First-principles data

## ordered W0.5Mo0.5Si2 in C2/m, no. 12
r²SCAN results
tungsten electric field gradient (V_zz): -16.8 ×10²¹ V/m²
EFG asymmetry (W): 0.02
molybdenum electric field gradient (V_zz): -7.18 ×10²¹ V/m²
EFG asymmetry (Mo): 0.01
absolute value of eQV_zz/h at the molybdenum nucleus: 3.82 MHz
highest zero-field quadrupole resonance frequency of the Mo nuclei: 1.15 MHz

## cesium palladium sulfide (Cs2Pd3S4) in Fmmm, no. 69
r2SCAN+rVV10 results
cesium electric field gradient (V_zz): -6.22 ×10²¹ V/m²
EFG asymmetry (Cs): 0.07
absolute value of eQV_zz/h at the cesium nucleus: 0.516 MHz
highest zero-field quadrupole resonance frequency of the Cs nuclei: 0.111 MHz
sulfur electric field gradient (V_zz): -1.66 ×10²¹ V/m²
EFG asymmetry (S): 0.32

## VP4O12 in C2/c, no. 15
r2SCAN+U results
vanadium electric field gradient (V_zz): -7.21 ×10²¹ V/m²
EFG asymmetry (V): 0.08
absolute value of eQV_zz/h at the vanadium nucleus: 9.06 MHz
highest zero-field quadrupole resonance frequency of the V nuclei: 1.94 MHz

## CoC4N2H4Cl2 in Cmmm, no. 65
r2SCAN+rVV10 results
cobalt electric field gradient (V_zz): 11.1 ×10²¹ V/m²
EFG asymmetry (Co): 0.95
absolute value of eQV_zz/h at the cobalt nucleus: 113 MHz
highest zero-field quadrupole resonance frequency of the Co nuclei: 21.8 MHz
carbon electric field gradient (V_zz): 3.06 ×10²¹ V/m²
EFG asymmetry (C): 0.88

## Sr-Pt-Sn compound Sr3Pt8Sn in R3m, no. 160
r²SCAN results
tin electric field gradient (V_zz): -6.43 ×10²¹ V/m²
EFG asymmetry (Sn): 0.00

## TcK2Br2F4 in C2/m, no. 12
r²SCAN results
potassium electric field gradient (V_zz): -1.51 ×10²¹ V/m²
EFG asymmetry (K): 0.18
absolute value of eQV_zz/h at the potassium nucleus: 2.20 MHz
highest zero-field quadrupole resonance frequency of the K nuclei: 1.10 MHz
technetium electric field gradient (V_zz): 12.7 ×10²¹ V/m²
EFG asymmetry (Tc): 0.22

## DyVO4 in I41/amd
r²SCAN results
vanadium electric field gradient (V_zz): -4.14 ×10²¹ V/m²
EFG asymmetry (V): 0.00
absolute value of eQV_zz/h at the vanadium nucleus: 5.21 MHz
highest zero-field quadrupole resonance frequency of the V nuclei: 1.12 MHz
oxygen electric field gradient (V_zz): 1.93 ×10²¹ V/m²
EFG asymmetry (O): 0.71

## copper aluminum germanide (Cu6AlGe) in Pmm2, no. 25
r²SCAN results
aluminum electric field gradient (V_zz): 0.31 ×10²¹ V/m²
EFG asymmetry (Al): 0.06
absolute value of eQV_zz/h at the aluminum nucleus: 1.10 MHz
highest zero-field quadrupole resonance frequency of the Al nuclei: 0.330 MHz
germanium electric field gradient (V_zz): -2.31 ×10²¹ V/m²
EFG asymmetry (Ge): 0.04

## V2WMn in P4/mmm
r²SCAN results
vanadium electric field gradient (V_zz): 0.25 ×10²¹ V/m²
EFG asymmetry (V): 0.00
absolute value of eQV_zz/h at the vanadium nucleus: 0.317 MHz
highest zero-field quadrupole resonance frequency of the V nuclei: 0.068 MHz
tungsten electric field gradient (V_zz): 12.9 ×10²¹ V/m²
EFG asymmetry (W): 0.00

## YAuSnTe3 in P21/m
r2SCAN+rVV10 results
yttrium electric field gradient (V_zz): -1.13 ×10²¹ V/m²
EFG asymmetry (Y): 0.92
tin electric field gradient (V_zz): 3.36 ×10²¹ V/m²
EFG asymmetry (Sn): 0.15

## thallium lanthanum magnesium telluride (TlLaMgTe3) in Cmcm, no. 63
r2SCAN+rVV10 results
magnesium electric field gradient (V_zz): -0.88 ×10²¹ V/m²
EFG asymmetry (Mg): 0.07
absolute value of eQV_zz/h at the magnesium nucleus: 4.23 MHz
highest zero-field quadrupole resonance frequency of the Mg nuclei: 1.27 MHz

## hydrazine borane (BN2H7)
r2SCAN+rVV10 results
boron electric field gradient (V_zz): 1.49 ×10²¹ V/m²
EFG asymmetry (B): 0.21
absolute value of eQV_zz/h at the boron nucleus: 1.46 MHz
highest zero-field quadrupole resonance frequency of the B nuclei: 0.736 MHz

## magnesium molybdenum oxide (MgMo2O7) in P21, no. 4
r²SCAN results
magnesium electric field gradient (V_zz): 3.08 ×10²¹ V/m²
EFG asymmetry (Mg): 0.58
absolute value of eQV_zz/h at the magnesium nucleus: 14.8 MHz
highest zero-field quadrupole resonance frequency of the Mg nuclei: 4.21 MHz

## Sr-Mg-In compound Sr2Mg3In4 in Cmce, no. 64
r²SCAN results
strontium electric field gradient (V_zz): 2.22 ×10²¹ V/m²
EFG asymmetry (Sr): 0.38
absolute value of eQV_zz/h at the strontium nucleus: 16.4 MHz
highest zero-field quadrupole resonance frequency of the Sr nuclei: 2.69 MHz

## C20H36I2N4NiO2 in P-1, no. 2
r2SCAN+rVV10 results
nickel electric field gradient (V_zz): -11.3 ×10²¹ V/m²
EFG asymmetry (Ni): 0.97
absolute value of eQV_zz/h at the nickel nucleus: 44.4 MHz
highest zero-field quadrupole resonance frequency of the Ni nuclei: 25.4 MHz
oxygen electric field gradient (V_zz): -18.8 ×10²¹ V/m²
EFG asymmetry (O): 0.88

## Sc-Hf-Zn compound Sc2HfZn5 in I4/mmm, no. 139
r²SCAN results
scandium electric field gradient (V_zz): -0.15 ×10²¹ V/m²
EFG asymmetry (Sc): 0.00
absolute value of eQV_zz/h at the scandium nucleus: 0.810 MHz
highest zero-field quadrupole resonance frequency of the Sc nuclei: 0.174 MHz
hafnium electric field gradient (V_zz): -10.2 ×10²¹ V/m²
EFG asymmetry (Hf): 0.00

## molybdenum chromium arsenide (MoCrAs2) in Imm2, no. 44
r²SCAN results
molybdenum electric field gradient (V_zz): -1.90 ×10²¹ V/m²
EFG asymmetry (Mo): 0.82
absolute value of eQV_zz/h at the molybdenum nucleus: 1.01 MHz
highest zero-field quadrupole resonance frequency of the Mo nuclei: 0.276 MHz
chromium electric field gradient (V_zz): -1.12 ×10²¹ V/m²
EFG asymmetry (Cr): 0.81

## cesium scandium neptunium selenide (Cs4Sc3NpSe8) in R-3m, no. 166
r2SCAN+rVV10 results
scandium electric field gradient (V_zz): 0.78 ×10²¹ V/m²
EFG asymmetry (Sc): 0.75
absolute value of eQV_zz/h at the scandium nucleus: 4.17 MHz
highest zero-field quadrupole resonance frequency of the Sc nuclei: 0.839 MHz

## Hf-Ta-Nb compound HfTa2Nb2 in R-3m, no. 166
r²SCAN results
hafnium electric field gradient (V_zz): -7.34 ×10²¹ V/m²
EFG asymmetry (Hf): 0.00
absolute value of eQV_zz/h at the hafnium nucleus: 598 MHz
highest zero-field quadrupole resonance frequency of the Hf nuclei: 128 MHz
tantalum electric field gradient (V_zz): 6.08 ×10²¹ V/m²
EFG asymmetry (Ta): 0.00

## Nb-Zn-Sn compound Nb5ZnSn3 in P63/mcm, no. 193
r²SCAN results
zinc electric field gradient (V_zz): -0.57 ×10²¹ V/m²
EFG asymmetry (Zn): 0.00
absolute value of eQV_zz/h at the zinc nucleus: 1.68 MHz
highest zero-field quadrupole resonance frequency of the Zn nuclei: 0.504 MHz
tin electric field gradient (V_zz): 8.04 ×10²¹ V/m²
EFG asymmetry (Sn): 0.81

## ordered Pt3In0.5Ga0.5 in P4/mmm, no. 123
r²SCAN results
indium electric field gradient (V_zz): 1.61 ×10²¹ V/m²
EFG asymmetry (In): 0.00
absolute value of eQV_zz/h at the indium nucleus: 30.0 MHz
highest zero-field quadrupole resonance frequency of the In nuclei: 5.01 MHz
gallium electric field gradient (V_zz): -0.78 ×10²¹ V/m²
EFG asymmetry (Ga): 0.00

## Zr-Ta-Nb compound ZrTaNb14 in Cmmm, no. 65
r²SCAN results
tantalum electric field gradient (V_zz): 3.02 ×10²¹ V/m²
EFG asymmetry (Ta): 0.46
absolute value of eQV_zz/h at the tantalum nucleus: 231 MHz
highest zero-field quadrupole resonance frequency of the Ta nuclei: 48.5 MHz

## TlCdZnCl5 in C2/c
r2SCAN+rVV10 results
thallium electric field gradient (V_zz): 11.0 ×10²¹ V/m²
EFG asymmetry (Tl): 0.02
cadmium electric field gradient (V_zz): -9.17 ×10²¹ V/m²
EFG asymmetry (Cd): 0.28
zinc electric field gradient (V_zz): -1.38 ×10²¹ V/m²
EFG asymmetry (Zn): 0.48

## strontium indium fluoride (SrIn2F6) in C2/c, no. 15
r²SCAN results
strontium electric field gradient (V_zz): 2.26 ×10²¹ V/m²
EFG asymmetry (Sr): 0.82
absolute value of eQV_zz/h at the strontium nucleus: 16.7 MHz
highest zero-field quadrupole resonance frequency of the Sr nuclei: 2.63 MHz
indium electric field gradient (V_zz): -20.6 ×10²¹ V/m²
EFG asymmetry (In): 0.55